Computed values

Rb2NaLiTe2 (space group P-4m2) / r2SCAN (remark: doubtful) / hole mass (harmonic mean over directions) 0.978 m_e
LiBaOH (space group P4/nmm) / PBEsol / hole mass (harmonic mean over directions) 0.903 m_e / shear modulus (Hill average) 35.89 GPa / Young's modulus (Hill average) 89.08 GPa / elastic constant C11 103.7 GPa / elastic constant C12 54.24 GPa